Calculated properties

When a C atom (in C6H13S; bonded to 2 H and 2 C; C-C 1.52 Å; one of 3 alike) of reacted HexSH (split into C6H13S (on W) and H (on W)) on bare W(110) (coverage 0.88 per nm²) is calculated with r2SCAN ΔSCF on r2SCAN+rVV10 geometries (remark: its lab check passed, but had no case like this; other products may be lower), the binding energy of the C 1s photoemission line (zero at the Fermi level, calibrated using one measured line) is 284.53 eV. When the fragmentation of surface-bound Zr(CH2)(CH3) into Zr(CH3) and CH2 adsorbates on ZrSi2(021) (Si as the terminating layer, unit cell edges c < a < b) is calculated with rev-vdW-DF2 (remark: this method missed its lab check; the barrier may be too low, as DFT didn't follow the whole path), the activation energy from the adsorbed reactant is 1.14 eV. We ran DFT (PBEsol) on the (11-20) 180° domain wall in wurtzite GaN (armchair-type inversion domain boundary, (0001) biaxial strain +3%) (remark: not checked against measurements) and found that its domain-wall energy is 305.7 mJ/m², its domain-wall sideways-motion barrier per unit area (entire wall advancing one step) is 244.8 mJ/m² and its polarization difference across the domain wall is 246.4 μC cm⁻². We ran ωB97M-V/SMD//B3LYP-D4 on the intermediate in the aqueous oxidation of the Si-Si bond of Si(OH)F-Si on an edge of a ten-atom cage cut from silicon and capped with H, as on a (100) face (a cluster model of silicon) by H2O2 (3 further explicit waters, etchant at 1 mol/L, multistep oxidation; at this point: adduct) and found that its Si-Si WBO (bond to leaving group) is 0.87, its intrinsic atomic orbital partial charge on the central silicon atom is 1.17 e and its intrinsic atomic orbital (IAO) charge of the departing silicon is -0.04 e. We ran transition-state theory on r2SCAN+rVV10 (no better than guessing on published processes) on the initial uptake of MoO2Cl2 after the inhibitor butylphosphonic acid (100 Pa; a full layer wherever it stays) on TiN(111) bearing a full monolayer of O on the next N sites, one third of them capped with H, vs. amorphous HfO2 at 6.7 OH/nm² (10 Pa precursor partial pressure) (remark: this method missed its lab check on sticking probabilities; first steps on ideal surfaces, not a film's selectivity; one patch of a glass that a learned potential made; the limits are for a further step that takes 1 s or no time; this approach missed its lab check on selectivity; uptake on HfO2 is rough; uptake on oxidised TiN is rough) and found that its lower limit of log10(uptake rate on oxidized TiN / uptake rate on HfO2) at 250 °C is 3.6, its lower limit of log10(uptake rate on oxidized TiN / uptake rate on HfO2) at 400 °C is 2.8, its lower limit of log10(uptake rate on oxidized TiN / uptake rate on HfO2) at 550 °C is 2.3, its upper limit of log10 of the uptake rate on oxidized TiN over that on HfO2 at 250 °C is 5.0, its upper limit of log10 of the uptake rate on oxidized TiN over that on HfO2 at 400 °C is 5.0 and its upper limit of log10 of the uptake rate on oxidized TiN over that on HfO2 at 550 °C is 4.8. When CF2/β-Ga2O3(010) (clean surface) (0.73 intact molecules per nm²) is calculated with r2SCAN+rVV10 (remark: not checked against measurements; the surface is metastable, as it has a lower form; at best metastable, as a reacted form is lower in r2SCAN+rVV10; a bond of the surface opens), the energy of adsorption, negative when adsorption is favorable is -2.67 eV. When BaSnO3 crystallized in a perovskite lattice (coherently strained (111) film, biaxial ε_∥ = 0%, R-3c symmetry, referred to pseudocubic axes with c ≥ b ≥ a) is calculated with DFT (LDA) (remark: the same calculation in PBEsol on the r2SCAN+rVV10 structure missed its lab check; its symmetry isn't settled), the optical relative permittivity parallel to a is 4.78, the ε_∞ along b is 4.78 and the ε_∞ along c is 4.78. When rhombohedral Li2Si (R-3m, #166) (crystal structure from r2SCAN) is calculated with r2SCAN + Boltzmann transport with a constant mean free path (remark: this method missed its lab check; so anisotropic that a polycrystal's value can lie far from the mean), the ordinary Hall coefficient for B ∥ a and ω_cτ ≪ 1 at 295 K (R_H < 0 for electrons) is -3.98 ×10⁻¹⁰ m³/C, the low-field ordinary Hall coefficient R_H at 295 K for B ∥ c is -1.97 ×10⁻¹⁰ m³/C and the ordinary Hall coefficient R_0 in the weak-field limit at 295 K, averaged over directions (negative for electron-like carriers) is -3.31 ×10⁻¹⁰ m³/C. We ran LAK on r2SCAN geometries on an O atom (bonded to 2 In and 1 Ga; 3.42 Å from the defect) at an O vacancy holding two H (charge +2; as one H on metal and a hydroxyl; the missing O was bonded to 1 In and 2 Ga; nearest metals Ga at 1.7 Å, Ga at 2.2 Å, In at 2.4 Å, In at 3.2 Å and Ga at 3.4 Å) in amorphous In-Ga oxide (In:Ga = 3:1) (remark: such values missed their lab check; a learned potential made the glass; includes a lasting rearrangement of the glass) and found that its C_Q(¹⁷O) is 5.05 MHz. We ran RPBE on the Si(Ir) defect in iridium (remark: the same calculation in PBEsol missed its lab check) and found that its relaxation volume ΔV_rel is -1.7 Å^3, its formation energy sensitivity to equibiaxial tensile strain in the (111) plane, ∂E_form/∂ε is 54 meV/% and its dE_f/dε (uniaxial stress ∥ [100], tensile ε > 0) is 16 meV/%. We ran HSE06 on r2SCAN geometries on crystalline Si3Ge (P-4m2) with 3.8×10²⁰ cm⁻³ of As impurities at 3.12% Ge-site occupancy (long-range-ordered alloy, regularly spaced neutral dopants, constrained to the pristine r2SCAN cell, no SO coupling) (remark: not checked against measurements) and found that its energy of the conduction valley at 0.33 of the way from Γ to Z relative to the band edge (undoped host) is 0.180 eV and its change on doping in the energy of the conduction valley at 0.33 of the way from Γ to Z relative to the band edge is 0.056 eV. When a surface Ru atom (bonded to 6 Al and 4 Ru, and to Cl of the adsorbate; 0.1 Å above the adsorbate-free surface's top heavy atom; one of 2 alike) beside reacted SiH3Cl (split into SiH (on Ru), 2 × H (on Ru) and Cl (on Al and Ru)) on bare RuAl(110) (coverage 1.00 per nm²) is calculated with PBEsol ΔSCF on r2SCAN+rVV10 geometries (remark: its lab check passed, but had no case like this; its calibration, in a metal, may not carry over; other products may be lower), the binding energy of the Ru 3d5/2 photoemission line (zero at the Fermi level, calibrated using one measured line) is 278.69 eV.